CaF2-type CoSi<sub>2</sub>, +4.5% shear deformation between [001] and [110]; PBE (remark: without LO-TO splitting); highest optical phonon frequency at Γ: 342 1/cm
ordered Sn<sub>0.5</sub>Ge<sub>0.5</sub>Se (No. 8); PET-OMat-S (machine-learned potential) (remark: without LO-TO splitting); highest optical phonon frequency at Γ: 173 1/cm